First-principles data

gaseous Hf(NMe2)2(OH)2⁺, doublet, cation of: bis(dimethylamido)dihydroxohafnium; ωB97X-D3(BJ); O-Hf-O angle 126 degrees